DFT results

BiPdO2Cl [P4mm, #99] by r2SCAN+rVV10 → heat of formation -0.91 eV/atom
Re5Os3Pd4 [P3m1, #156] by r²SCAN → heat of formation -0.03 eV/atom
PtIn6Ge2O9 [Fm-3m, #225] by GGA-PBE → heat of formation -1.39 eV/atom
ordered Mg0.5Cd0.5I2 [R-3m, #166] by vdW-DF3-opt2 → heat of formation -0.82 eV/atom
Ba2BiF [Pnma, #62] by r²SCAN → heat of formation -2.24 eV/atom
NaBF4 [Pmn2_1, #31] by HSE → heat of formation -3.10 eV/atom; vs lab value: NaBF4 (Cmcm): formation enthalpy -1843.5 kJ/mol (298 K)
K2ThO3 [C2/m, #12] by GGA-PBE → heat of formation -2.59 eV/atom
CsAgO [I4/mmm, #139] by r2SCAN+rVV10 → heat of formation -0.89 eV/atom
MnO2 [I4_1/amd, #141] by r2SCANh → heat of formation -1.82 eV/atom; vs lab value: MnO2 (pyrolusite, P42/mnm): formation enthalpy -1.7966 eV/atom (298 K)
Ba2OTe [P4/nmm, #129] by HSE → heat of formation -2.35 eV/atom
As2S3 [P6_3cm, #185] by r2SCAN+rVV10 → heat of formation -0.15 eV/atom; vs lab value: As2S3 (α, orpiment, P21/c): formation enthalpy -85.8 kJ/mol (298.15 K)
IO3 [R-3, #148] by r2SCAN+rVV10 → heat of formation -0.07 eV/atom